Computed values

At the r2SCAN+rVV10 level, the reaction O-SiH3* + H2O → O-SiH2(OH)* + H2 (co-reactant's ligand exchange; following O-H* + SiH3(NiPr2) → O-SiH3* + HNiPr2; the grafted Si is bonded to one O of the surface) on hydroxylated α-cristobalite SiO₂(101) with 4.9 single silanols per nm² (in-plane supercell area 1.63 nm²) shows a Si-O bond length of the newly formed bond in the product of 1.64 Å and a H-O bond length of the newly formed bond in the product of 0.98 Å.